Calculated properties

With r2SCAN with semicore states, we obtain for an O atom (bonded to 2 In, 1 Ga and 1 Zn at 2.00 to 2.32 Å) in amorphous phase of In-Ga-Zn-O with 2:3:1 cation stoichiometry (defect-free, melt-quenched sample 2) (remark: such values missed their lab check; a learned potential made the glass) a ¹⁷O quadrupolar coupling constant C_Q of -2.95 MHz. With HSE06 on r2SCAN geometries, we obtain for an O atom (bonded to 4 Zn at 1.93 to 2.05 Å) (the lower in coupling of 2 such) in a-GaZnO (Ga:Zn = 1:5) (defect-free, melt-quenched sample 2) (remark: such values missed their lab check; a learned potential made the glass) a ¹⁷O quadrupolar coupling constant C_Q of -2.75 MHz. Calculations on an O atom (bonded to 1 In and 3 Zn at 2.00 to 2.20 Å) in a-InZnO (In:Zn = 2:1) (defect-free, melt-quenched sample 2) with r2SCAN with semicore states (remark: such values missed their lab check; a learned potential made the glass) yield a ¹⁷O quadrupolar coupling constant C_Q of -2.83 MHz. With LAK on r2SCAN geometries, we obtain for an O atom (bonded to 4 Zn; to 1 In and 3 Zn without the defect; 3.79 Å from the defect) at an O vacancy (charge 0; the missing O was bonded to 3 In and 2 Zn; nearest metals In at 1.5 Å, Zn at 2.2 Å, Zn at 2.3 Å, In at 2.6 Å and In at 2.6 Å) in a-InZnO (In:Zn = 1:5) (remark: such values missed their lab check; a learned potential made the glass) a ¹⁷O quadrupolar coupling constant C_Q of 1.79 MHz. Calculations on an O atom (bonded to 3 Ga; 3.18 Å from the defect) at an O vacancy holding one H (charge +1; as H on metal; the missing O was bonded to 2 Ga and 1 Zn; nearest metals Zn at 1.9 Å, Ga at 2.1 Å, Ga at 2.2 Å, Ga at 3.2 Å and Zn at 3.2 Å) in a-GaZnO (Ga:Zn = 1:1) with HSE06 on r2SCAN geometries (remark: such values missed their lab check; a learned potential made the glass) yield a ¹⁷O quadrupolar coupling constant C_Q of 5.60 MHz. With HSE06 on r2SCAN geometries, we obtain for an O atom (bonded to 2 In, 1 Ga and 1 Zn at 1.98 to 2.13 Å) in amorphous InGaZnO4 of low density (5.24 g/cm³) (defect-free, quenched sample 2) (remark: such values missed their lab check; a learned potential made the glass) a ¹⁷O quadrupolar coupling constant C_Q of -2.49 MHz. With LAK on r2SCAN geometries, we obtain for an O atom (bonded to 1 In, 1 Ga and 1 Zn; 3.78 Å from the defect) at interstitial H (charge -1; as a hydroxyl; nearest metals Ga at 2.4 Å, In at 2.6 Å, Zn at 2.9 Å, Ga at 3.1 Å and Ga at 3.3 Å) in amorphous phase of In-Ga-Zn-O with 1:1:2 cation stoichiometry (remark: such values missed their lab check; a learned potential made the glass; metals trap two of the electrons, and in HSE06 such forms are almost never as stable as charge +1; includes a lasting rearrangement of the glass) a ¹⁷O quadrupolar coupling constant C_Q of 4.14 MHz. With DFT-r2SCAN, we obtain for an O atom (bonded to 2 In and 1 Ga; 3.66 Å from the defect) at an O vacancy (charge +2; the missing O was bonded to 2 In and 1 Zn; nearest metals Zn at 2.1 Å, In at 2.4 Å, In at 2.4 Å, Zn at 3.0 Å and In at 3.3 Å) in amorphous phase of In-Ga-Zn-O with 5:1:6 cation stoichiometry (remark: such values missed their lab check; a learned potential made the glass; includes a lasting rearrangement of the glass) a ¹⁷O quadrupolar coupling constant C_Q of 4.00 MHz and a quadrupole asymmetry parameter η of 0.89. With r2SCAN with semicore states, we obtain for an O atom (bonded to 1 In and 2 Zn at 1.90 to 2.06 Å) in amorphous In-Ga-Zn oxide (In:Ga:Zn = 2:1:2) (defect-free, quenched sample 4) (remark: such values missed their lab check; a learned potential made the glass) a ¹⁷O quadrupolar coupling constant C_Q of 3.91 MHz. Calculations on an O atom (bonded to 2 Ga and 1 Zn at 1.83 to 1.95 Å) in a-GaZnO (Ga:Zn = 2:1) (defect-free, melt-quenched sample 2) with r2SCAN with semicore states (remark: such values missed their lab check; a learned potential made the glass) yield a ¹⁷O quadrupolar coupling constant C_Q of 4.77 MHz. With LAK on r2SCAN geometries, we obtain for an O atom (bonded to 3 Ga; 3.70 Å from the defect) at an O vacancy holding two H (charge +2; as one H on metal and a hydroxyl; the missing O was bonded to 3 Ga; nearest metals Ga at 1.8 Å, Ga at 1.9 Å, Ga at 2.4 Å, Ga at 3.1 Å and Ga at 3.5 Å) in amorphous form of Ga₂O₃ (remark: such values missed their lab check; a learned potential made the glass) a ¹⁷O quadrupolar coupling constant C_Q of 4.83 MHz. With LAK on r2SCAN geometries, we obtain for an O atom (bonded to 4 In at 2.19 to 2.30 Å) in amorphous In-Ga-Zn oxide (In:Ga:Zn = 10:1:1) (defect-free, quenched sample 3) (remark: such values missed their lab check; a learned potential made the glass) a ¹⁷O quadrupolar coupling constant C_Q of 2.57 MHz. Calculations on an O atom (bonded to 1 In and 2 Ga at 1.82 to 2.15 Å) (the lower in coupling of 2 such) in amorphous In-Ga oxide (In:Ga = 3:1) (defect-free, quenched sample 4) with DFT-r2SCAN (remark: such values missed their lab check; a learned potential made the glass) yield a ¹⁷O quadrupolar coupling constant C_Q of -5.39 MHz and a quadrupole asymmetry parameter η of 0.53. With DFT-r2SCAN, we obtain for an O atom (bonded to 2 In and 1 Ga; to 3 In and 1 Ga without the defect; 2.44 Å from the defect) at an O vacancy (charge +2; the missing O was bonded to 4 In; nearest metals In at 2.1 Å, In at 2.2 Å, In at 2.5 Å, In at 2.7 Å and Ga at 3.7 Å) in amorphous In-Ga oxide (In:Ga = 1:1) (remark: such values missed their lab check; a learned potential made the glass; the sign means little, as η is near 1) a ¹⁷O quadrupolar coupling constant C_Q of -4.44 MHz and a quadrupole asymmetry parameter η of 0.99. Calculations on an O atom (bonded to 2 Ga and 1 Zn; 3.02 Å from the defect) at interstitial H (charge +1; as a hydroxyl; nearest metals Ga at 2.5 Å, Ga at 2.5 Å, Zn at 2.5 Å, Zn at 2.5 Å and Ga at 2.6 Å) in a-GaZnO (Ga:Zn = 5:1) with LAK on r2SCAN geometries (remark: such values missed their lab check; a learned potential made the glass; includes a lasting rearrangement of the glass) yield a ¹⁷O quadrupolar coupling constant C_Q of 4.88 MHz. With LAK on r2SCAN geometries, we obtain for an O atom (bonded to 2 Ga and 1 Zn; 3.38 Å from the defect) at interstitial H (charge +1; as a hydroxyl; nearest metals Ga at 2.5 Å, Zn at 2.6 Å, Zn at 2.6 Å, Zn at 2.7 Å and Zn at 2.7 Å) in amorphous phase of In-Ga-Zn-O with 1:3:2 cation stoichiometry (remark: such values missed their lab check; a learned potential made the glass) a ¹⁷O quadrupolar coupling constant C_Q of 5.01 MHz. Calculations on an O atom (bonded to 4 In; 3.54 Å from the defect) at an O vacancy holding one H (charge +1; as H on metal; the missing O was bonded to 4 In; nearest metals In at 1.8 Å, In at 2.6 Å, In at 2.6 Å, In at 3.6 Å and In at 3.6 Å) in amorphous In2O3 with HSE06 on r2SCAN geometries (remark: such values missed their lab check; a learned potential made the glass; includes a lasting rearrangement of the glass) yield a ¹⁷O quadrupolar coupling constant C_Q of -2.07 MHz. With LAK on r2SCAN geometries, we obtain for an O atom (bonded to 1 Ga and 3 Zn; 3.68 Å from the defect) at an O vacancy (charge 0; the missing O was bonded to 1 Ga and 2 Zn; nearest metals Zn at 1.6 Å, Ga at 1.6 Å, Zn at 2.2 Å, Zn at 2.6 Å and Ga at 3.3 Å) in amorphous In-Ga-Zn oxide (In:Ga:Zn = 1:3:6) (remark: such values missed their lab check; a learned potential made the glass; the sign means little, as η is near 1) a ¹⁷O quadrupolar coupling constant C_Q of 1.70 MHz. Calculations on an O atom (bonded to 2 In and 2 Zn; 3.07 Å from the defect) at an O vacancy holding two H (charge 0; as two H on metals; the missing O was bonded to 1 In, 1 Ga and 2 Zn; nearest metals Zn at 1.9 Å, Ga at 1.9 Å, Zn at 2.2 Å, In at 2.8 Å and Ga at 3.4 Å) in amorphous phase of In-Ga-Zn-O with 3:1:2 cation stoichiometry with LAK on r2SCAN geometries (remark: such values missed their lab check; a learned potential made the glass) yield a ¹⁷O quadrupolar coupling constant C_Q of -1.43 MHz. Calculations on an O atom (bonded to 3 In at 2.09 to 2.17 Å) in amorphous phase of In-Ga-Zn-O with 4:1:1 cation stoichiometry (defect-free, melt-quenched sample 4) with DFT-r2SCAN (remark: such values missed their lab check; a learned potential made the glass) yield a ¹⁷O quadrupolar coupling constant C_Q of -3.66 MHz and a quadrupole asymmetry parameter η of 0.88. With LAK on r2SCAN geometries, we obtain for an O atom (bonded to 2 In, 1 Ga and 1 Zn at 1.86 to 2.35 Å) in amorphous phase of In-Ga-Zn-O with 2:1:3 cation stoichiometry (defect-free, melt-quenched sample 1) (remark: such values missed their lab check; a learned potential made the glass) a ¹⁷O quadrupolar coupling constant C_Q of -3.14 MHz. With HSE06 on r2SCAN geometries, we obtain for an O atom (bonded to 2 Ga; 3.86 Å from the defect) at an O vacancy holding two H (charge +2; as one H on metal and a hydroxyl; the missing O was bonded to 3 In and 1 Ga; nearest metals Ga at 1.7 Å, In at 2.3 Å, In at 2.6 Å, In at 2.9 Å and In at 3.3 Å) in amorphous phase of In-Ga-Zn-O with 3:1:1 cation stoichiometry (remark: such values missed their lab check; a learned potential made the glass) a ¹⁷O quadrupolar coupling constant C_Q of 5.00 MHz. With DFT-r2SCAN, we obtain for an O atom (bonded to 3 In and 1 Zn; 2.68 Å from the defect) at an O vacancy holding two H (charge 0; as two H on metals; the missing O was bonded to 4 In and 1 Zn; nearest metals Zn at 1.7 Å, In at 2.4 Å, In at 2.6 Å, In at 2.7 Å and In at 2.7 Å) in a-InZnO (In:Zn = 5:1) (remark: such values missed their lab check; a learned potential made the glass) a ¹⁷O quadrupolar coupling constant C_Q of 1.79 MHz and a quadrupole asymmetry parameter η of 0.37. Calculations on an O atom (bonded to 2 In, 1 Ga and 1 Zn; 3.61 Å from the defect) at interstitial H (charge -1; as a hydroxyl; nearest metals Ga at 2.4 Å, In at 2.6 Å, In at 2.6 Å, In at 2.6 Å and In at 2.9 Å) in amorphous In-Ga-Zn oxide (In:Ga:Zn = 2:2:1) with DFT-r2SCAN (remark: such values missed their lab check; a learned potential made the glass; it may ionize in a larger cell; metals trap two of the electrons, and in HSE06 such forms are almost never as stable as charge +1) yield a ¹⁷O quadrupolar coupling constant C_Q of -2.33 MHz and a quadrupole asymmetry parameter η of 0.36.